{"compound": "cubic VFe₃", "space_group": "Pm3̄n, cubic", "method": "PBEsol", "remark": "doubtful", "formation energy [eV per atom]": -0.07}
{"compound": "tetragonal TaMo₃Ru₁₀Co₂", "space_group": "I4/mmm, tetragonal", "method": "PBEsol", "density of states within about 0.4 eV of the Fermi level [states/eV per atom]": 0.984}
{"compound": "orthorhombic Bi₂TeO₆", "space_group": "Cmce, orthorhombic", "method": "r2SCAN50", "calculated band gap [eV]": 5.75}
{"compound": "tetragonal MnTe", "space_group": "I4/m, tetragonal", "method": "PBEsol", "density of states within about 0.2 eV of the Fermi level [states/eV per atom]": 0.713, "spin polarisation near the Fermi level [%]": -17.74, "largest spin moment on one atom [μB]": 2.651, "measured": "MnTe (NiAs type, P63/mmc): ordered moment = 5 μB (for Mn)"}
{"compound": "cubic NbCo₂Ge", "space_group": "Fm3̄m, cubic", "method": "MACE-MPA-0 (machine-learned potential)", "remark": "without LO-TO splitting", "highest zone-center phonon [cm⁻¹]": 197}
{"compound": "BaLiBi", "space_group": "P63/mmc", "method": "GLLB-SC", "remark": "doubtful", "electron effective mass [electron masses]": 0.35}
{"compound": "tetragonal Cs₂InBr₄Cl", "space_group": "I4mm, tetragonal", "method": "r2SCAN", "formation energy [eV per atom]": -1.73}
{"compound": "monoclinic Be₂HgZnTeSe₃", "space_group": "Cm, monoclinic", "system": "-1.6% isotropic strain within the (001) plane", "method": "r2SCAN", "volume [Å³ per atom]": 22.5}
{"compound": "monoclinic La₂Mo₂C₃", "space_group": "C2/m, monoclinic", "method": "r2SCAN", "lattice constant a [Å]": 12.45, "lattice constant b [Å]": 3.481, "lattice constant c [Å]": 6.004, "density [g/cm³]": 7.251, "mean distance to the nearest neighbour [Å]": 2.220, "β of the conventional cell [°]": 117.1}
{"compound": "Mg3HgSSe3", "space_group": "Pm", "method": "HSE06", "formation energy [eV per atom]": -1.15}
{"compound": "hexagonal BN", "space_group": "P6̄m2, hexagonal", "system": "+1% [11̄00] uniaxial strain", "method": "rev-vdW-DF2", "remark": "doubtful", "hole mass (harmonic mean over directions) [m_e]": 0.936}
{"compound": "pyrite-type PdF₂", "method": "LDA", "density of states within about 0.4 eV of the Fermi level [states/eV per atom]": 0.723}
{"compound": "trigonal Zr₂CuAsP", "space_group": "P3m1, trigonal", "method": "HSE06", "remark": "doubtful: the run may have ended in a false, metastable or unconverged electronic or spin state", "density of states within about 0.2 eV of the Fermi level [states/eV per atom]": 0.381}
{"compound": "trigonal SrRhO₆I", "space_group": "P312, trigonal", "method": "PBEsol+DMFT", "largest lasting moment of a d shell in the paramagnet [μB]": 0.000, "largest instantaneous moment of a d shell [μB]": 1.032}
{"compound": "LiSr2AgO4", "space_group": "P4/mmm", "method": "HSE06", "volume [Å³ per atom]": 13.9}
{"compound": "SrCaPt6In4", "space_group": "P6/mmm", "method": "r2SCAN-L", "remark": "doubtful", "density of states within about 0.4 eV of the Fermi level [states/eV per atom]": 0.282}
{"compound": "tetragonal MoPt₄Ni₃", "space_group": "I4/mmm, tetragonal", "method": "PET-OMat-S (machine-learned potential)", "bulk modulus [GPa]": 226}
{"compound": "Fe5RhPt2", "space_group": "P3m1", "method": "PBEsol", "volume [Å³ per atom]": 12.9}
{"compound": "Rb2Ga2PbSn", "space_group": "P4mm", "method": "r2SCAN", "remark": "doubtful", "reflectance at 589 nm [%]": 31.20, "extinction coefficient at 589 nm": 1.398}
{"compound": "tetragonal Ta₅RuGe₂", "space_group": "P4̄m2, tetragonal", "system": "in the V₅RuGe₂ lattice", "method": "OFR2", "calculated band gap [eV]": 0.00}
{"compound": "orthorhombic NbWMo₄", "space_group": "Cmmm, orthorhombic", "method": "HISS", "density of states within about 0.2 eV of the Fermi level [states/eV per atom]": 0.371, "shear modulus (Hill average) [GPa]": 137.3, "Young's modulus (Hill average) [GPa]": 356.0, "Poisson's ratio (Hill average)": 0.296, "longitudinal speed of sound in a polycrystal [km/s]": 6.390, "transverse speed of sound in a polycrystal [km/s]": 3.438}
{"compound": "rhombohedral SrPdAs₂O₆", "space_group": "R3m, rhombohedral", "method": "PBEsol", "remark": "without LO-TO splitting", "highest zone-center phonon [cm⁻¹]": 730}
{"compound": "orthorhombic RbAlS₂", "space_group": "Immm, orthorhombic", "method": "r2SCAN+D3(BJ)", "calculated smallest direct gap [eV]": 3.588}
{"compound": "MnCo6Ga6", "space_group": "Immm", "method": "PET-OMat-S (machine-learned potential)", "volume [Å³ per atom]": 13.1}
{"compound": "CBr3F3Ge", "space_group": "C2/m", "system": "at 4 GPa", "method": "r2SCAN+D3(BJ)", "remark": "doubtful", "hole mass (harmonic mean over directions) [m_e]": 2.171}
{"compound": "monoclinic BaCaRh₂O₈", "space_group": "C2, monoclinic", "method": "SOGGA", "remark": "doubtful: it includes the strain energy of another functional's geometry", "formation energy [eV per atom]": -1.30}
{"compound": "monoclinic CsCrSb₂S₇", "space_group": "C2, monoclinic", "system": "all spins aligned parallel", "method": "r2SCAN", "remark": "doubtful: the cell isn't fully relaxed", "magnetic moment [μB per atom]": 0.27}
{"compound": "monoclinic In₂NP", "space_group": "Cm, monoclinic", "method": "PET-OMat-S (machine-learned potential)", "formation energy [eV per atom]": -0.01}
{"compound": "BaSrMnO4", "space_group": "I4mm", "method": "r2SCAN", "magnetic moment [μB per atom]": 0.00}
{"compound": "TaGeSe2", "space_group": "P63/mmc", "method": "r2SCAN", "density [g/cm³]": 7.724, "mean distance to the nearest neighbour [Å]": 2.627, "lattice constant a [Å]": 3.387, "lattice constant c [Å]": 17.81, "mean distance from the Ge site to its 2 nearest neighbours [Å]": 2.772}
{"compound": "tetragonal GdPd₂Si₂", "space_group": "I4/mmm, tetragonal", "system": "-3% [001] uniaxial strain", "method": "PBEsol+U", "magnetic moment [μB per atom]": 1.43}
{"compound": "tetragonal ZnSnBi₂", "space_group": "I4̄2d, tetragonal", "method": "PBEsol", "formation energy [eV per atom]": 0.11}